First-principles data

formula	space group	functional	remark	result
Mg3PbZn2S6	P1	PET-OMAD-S (machine-learned potential)	-	lowest optical phonon at the zone centre (negative if imaginary) 32.31 cm⁻¹
monoclinic C14H18Ag2Cl4As2	C2/m	optB88-vdW	doubtful: it includes the strain energy of another functional's geometry	formation energy -0.07 eV per atom
hexagonal RbKNaSb	P-6m2	DFT-HSE06	-	computed smallest direct gap 0.853 eV; shear modulus (Hill average) 9.10 GPa; Young's modulus (Hill average) 22.50 GPa; energy relative to the P-3m1 structure 4.54 meV/atom; Poisson's ratio (Hill average) 0.236; longitudinal speed of sound in a polycrystal 3.064 km/s
Ba2ZnAl	Imm2	MACE-MPA-0 (machine-learned potential)	-	volume 32.9 Å³ per atom